Computed values

compound; system; functional; remark; relative energy (polar phase set to zero) [meV per 4-atom cell]
2D GeS (monolayer, SnS prototype); biaxial strain ε = -2%, zero polar displacement, lattice fixed to that of the polar phase; HSE06 on r²SCAN+rVV10 geometries; not checked against measurements; 735.14